{"compound": "Ni5GeSb", "space_group": "P4/mmm", "method": "DFT-r2SCAN", "elastic stiffness C11 [GPa]": 222, "elastic stiffness C12 [GPa]": 122, "elastic stiffness C13 [GPa]": 157, "elastic stiffness C33 [GPa]": 246, "elastic stiffness C44 [GPa]": 85.4, "elastic stiffness C66 [GPa]": 83.9}
{"compound": "cesium indium sulfide (Cs4In2S5)", "space_group": "P-1, #2", "method": "r2SCAN+rVV10", "elastic stiffness C11 [GPa]": 28.4, "elastic stiffness C12 [GPa]": 15.4, "elastic stiffness C13 [GPa]": 15.2, "elastic stiffness C22 [GPa]": 35.2, "elastic stiffness C23 [GPa]": 13.1, "elastic stiffness C33 [GPa]": 40.9}
{"compound": "beta-calcium tetraborate", "method": "DFT-r2SCAN", "elastic stiffness C11 [GPa]": 286, "elastic stiffness C12 [GPa]": 59.8, "elastic stiffness C13 [GPa]": 44.5, "elastic stiffness C22 [GPa]": 340, "elastic stiffness C23 [GPa]": 43.3, "elastic stiffness C33 [GPa]": 384}
{"compound": "Sc-Ga-Al compound Sc3Ga2Al4", "space_group": "C2/m, #12", "method": "DFT-r2SCAN", "elastic stiffness C44 [GPa]": 79.1, "elastic stiffness C55 [GPa]": 55.8, "elastic stiffness C66 [GPa]": 76.9, "elastic stiffness C15 [GPa]": -10.9, "elastic stiffness C25 [GPa]": -0.1, "elastic stiffness C35 [GPa]": -22.4}
{"compound": "Sr-Au-Sn compound Sr3Au4Sn7", "space_group": "C2/m, #12", "method": "DFT-r2SCAN", "elastic stiffness C46 [GPa]": 1.6}
{"compound": "La-Ir-Cu compound La2Ir2Cu", "space_group": "Immm, #71", "method": "DFT-r2SCAN", "elastic stiffness C11 [GPa]": 165, "elastic stiffness C12 [GPa]": 95.0, "elastic stiffness C13 [GPa]": 83.2, "elastic stiffness C22 [GPa]": 171, "elastic stiffness C23 [GPa]": 72.2, "elastic stiffness C33 [GPa]": 169}
{"compound": "MnNiSb4", "space_group": "P2/m", "method": "DFT-r2SCAN", "elastic stiffness C44 [GPa]": 34.1, "elastic stiffness C55 [GPa]": 61.6, "elastic stiffness C66 [GPa]": 48.8, "elastic stiffness C15 [GPa]": -5.8, "elastic stiffness C25 [GPa]": 0.2, "elastic stiffness C35 [GPa]": 4.6}
{"compound": "Ta-Pd-Au compound TaPd2Au6", "space_group": "C2/m, #12", "method": "DFT-r2SCAN", "elastic stiffness C44 [GPa]": 73.5, "elastic stiffness C55 [GPa]": 40.2, "elastic stiffness C66 [GPa]": 29.7, "elastic stiffness C15 [GPa]": 0.1, "elastic stiffness C25 [GPa]": 2.9, "elastic stiffness C35 [GPa]": 2.3}
{"compound": "HfMoO4", "space_group": "C2/m", "method": "r2SCAN+U", "elastic stiffness C46 [GPa]": 10.3}
{"compound": "Sr-Fe-Al compound SrFeAl11", "space_group": "C2/m, #12", "method": "DFT-r2SCAN", "elastic stiffness C44 [GPa]": 50.1, "elastic stiffness C55 [GPa]": 45.3, "elastic stiffness C66 [GPa]": 54.3, "elastic stiffness C15 [GPa]": -0.3, "elastic stiffness C25 [GPa]": -8.2, "elastic stiffness C35 [GPa]": 3.8}
{"compound": "Y-Au-Ga compound YAuGa", "space_group": "P6_3/mmc, #194", "method": "DFT-r2SCAN", "elastic stiffness C11 [GPa]": 210, "elastic stiffness C12 [GPa]": 84.1, "elastic stiffness C13 [GPa]": 57.9, "elastic stiffness C33 [GPa]": 108, "elastic stiffness C44 [GPa]": 49.8}
{"compound": "La-Au-Zn compound La3Au4Zn7", "space_group": "C2/m, #12", "method": "DFT-r2SCAN", "elastic stiffness C44 [GPa]": 34.9, "elastic stiffness C55 [GPa]": 20.9, "elastic stiffness C66 [GPa]": 24.7, "elastic stiffness C15 [GPa]": -5.2, "elastic stiffness C25 [GPa]": -6.4, "elastic stiffness C35 [GPa]": 1.4}
{"compound": "pseudowollastonite-type SrGeO3", "space_group": "C2/c", "method": "DFT-r2SCAN", "elastic stiffness C46 [GPa]": 0.6}
{"compound": "Sr-La-Rh-Al compound SrLaRh2Al4", "space_group": "Amm2, #38", "method": "DFT-r2SCAN", "elastic stiffness C11 [GPa]": 128, "elastic stiffness C12 [GPa]": 72.5, "elastic stiffness C13 [GPa]": 43.8, "elastic stiffness C22 [GPa]": 153, "elastic stiffness C23 [GPa]": 39.3, "elastic stiffness C33 [GPa]": 79.9}
{"compound": "Ru-Au-Ga compound Ru4AuGa5", "space_group": "P4/mmm, #123", "method": "DFT-r2SCAN", "elastic stiffness C11 [GPa]": 287, "elastic stiffness C12 [GPa]": 159, "elastic stiffness C13 [GPa]": 139, "elastic stiffness C33 [GPa]": 298, "elastic stiffness C44 [GPa]": 50.5, "elastic stiffness C66 [GPa]": 96.5}
{"compound": "Mg-Ga-Al compound MgGa2Al", "space_group": "Pnma, #62", "method": "DFT-r2SCAN", "elastic stiffness C11 [GPa]": 84.7, "elastic stiffness C12 [GPa]": 45.0, "elastic stiffness C13 [GPa]": 55.7, "elastic stiffness C22 [GPa]": 121, "elastic stiffness C23 [GPa]": 27.2, "elastic stiffness C33 [GPa]": 132}
{"compound": "Sr3La(CN2)2F5", "space_group": "Cm, #8", "method": "DFT-r2SCAN", "elastic stiffness C44 [GPa]": 36.3, "elastic stiffness C55 [GPa]": 34.8, "elastic stiffness C66 [GPa]": 19.2, "elastic stiffness C15 [GPa]": 0.6, "elastic stiffness C25 [GPa]": 5.8, "elastic stiffness C35 [GPa]": 1.3}
{"compound": "Ba-Mg-Ag compound BaMg2Ag2", "space_group": "I4/mmm, #139", "method": "DFT-r2SCAN", "elastic stiffness C11 [GPa]": 50.5, "elastic stiffness C12 [GPa]": 30.8, "elastic stiffness C13 [GPa]": 32.2, "elastic stiffness C33 [GPa]": 55.4, "elastic stiffness C44 [GPa]": 19.0, "elastic stiffness C66 [GPa]": 16.3}
{"compound": "Nb-V-Al compound NbV8Al2", "space_group": "C2/m, #12", "method": "DFT-r2SCAN", "elastic stiffness C46 [GPa]": -4.5}
{"compound": "NH4NaPO3F·H2O", "space_group": "Pc, #7", "method": "r2SCAN+rVV10", "elastic stiffness C11 [GPa]": 55.5, "elastic stiffness C12 [GPa]": 27.2, "elastic stiffness C13 [GPa]": 26.2, "elastic stiffness C22 [GPa]": 54.8, "elastic stiffness C23 [GPa]": 20.5, "elastic stiffness C33 [GPa]": 68.9}
{"compound": "orthorhombic dysprosium manganite", "method": "r2SCAN+U", "elastic stiffness C44 [GPa]": 84.0, "elastic stiffness C55 [GPa]": 81.9, "elastic stiffness C66 [GPa]": 102}
{"compound": "Mg-Pd-Zn compound Mg3Pd2Zn4", "space_group": "C2/m, #12", "method": "DFT-r2SCAN", "elastic stiffness C44 [GPa]": 35.9, "elastic stiffness C55 [GPa]": 49.7, "elastic stiffness C66 [GPa]": 38.7, "elastic stiffness C15 [GPa]": 8.7, "elastic stiffness C25 [GPa]": 11.7, "elastic stiffness C35 [GPa]": 6.5}
{"compound": "BiScO3", "space_group": "Pnma", "method": "DFT-r2SCAN", "elastic stiffness C44 [GPa]": 53.3, "elastic stiffness C55 [GPa]": 63.9, "elastic stiffness C66 [GPa]": 65.9}
{"compound": "Ni5Al", "space_group": "C2/m", "method": "DFT-r2SCAN", "elastic stiffness C44 [GPa]": 138, "elastic stiffness C55 [GPa]": 83.2, "elastic stiffness C66 [GPa]": 141, "elastic stiffness C15 [GPa]": 43.7, "elastic stiffness C25 [GPa]": 0.8, "elastic stiffness C35 [GPa]": -41.2}
{"compound": "Cu-Ag-Au compound Cu4AgAu3", "space_group": "I4/mmm, #139", "method": "DFT-r2SCAN", "elastic stiffness C11 [GPa]": 196, "elastic stiffness C12 [GPa]": 112, "elastic stiffness C13 [GPa]": 143, "elastic stiffness C33 [GPa]": 157, "elastic stiffness C44 [GPa]": 69.1, "elastic stiffness C66 [GPa]": 24.2}
{"compound": "tantalum niobium silicide (Ta2NbSi6)", "space_group": "C222, #21", "method": "DFT-r2SCAN", "elastic stiffness C11 [GPa]": 382, "elastic stiffness C12 [GPa]": 72.4, "elastic stiffness C13 [GPa]": 87.3, "elastic stiffness C22 [GPa]": 381, "elastic stiffness C23 [GPa]": 90.0, "elastic stiffness C33 [GPa]": 483}
{"compound": "La2NiBi", "space_group": "Pnma", "method": "r2SCAN+rVV10", "elastic stiffness C44 [GPa]": 34.0, "elastic stiffness C55 [GPa]": 27.7, "elastic stiffness C66 [GPa]": 34.5}
{"compound": "Tl2PtBr2Cl2", "space_group": "Pmm2, #25", "method": "r2SCAN+rVV10", "elastic stiffness C44 [GPa]": 7.6, "elastic stiffness C55 [GPa]": 9.9, "elastic stiffness C66 [GPa]": 10.0}
{"compound": "C3H6S4", "space_group": "P2_1/c, #14", "method": "r2SCAN+rVV10", "elastic stiffness C44 [GPa]": 5.8, "elastic stiffness C55 [GPa]": 6.8, "elastic stiffness C66 [GPa]": 5.5, "elastic stiffness C15 [GPa]": -0.2, "elastic stiffness C25 [GPa]": -1.2, "elastic stiffness C35 [GPa]": 2.4}
{"compound": "Sr7Zr(BO3)6", "space_group": "R-3, #148", "method": "DFT-r2SCAN", "elastic stiffness C15 [GPa]": 3.3}
{"compound": "zirconium iridium germanide (ZrIrGe)", "space_group": "Pnma, #62", "method": "DFT-r2SCAN", "elastic stiffness C44 [GPa]": 102, "elastic stiffness C55 [GPa]": 107, "elastic stiffness C66 [GPa]": 102}
{"compound": "C12H22Co5O14", "space_group": "P-1", "method": "r2SCAN+rVV10", "elastic stiffness C44 [GPa]": 12.0, "elastic stiffness C55 [GPa]": 31.1, "elastic stiffness C66 [GPa]": 18.7, "elastic stiffness C14 [GPa]": 1.3, "elastic stiffness C15 [GPa]": -21.3, "elastic stiffness C16 [GPa]": 1.7}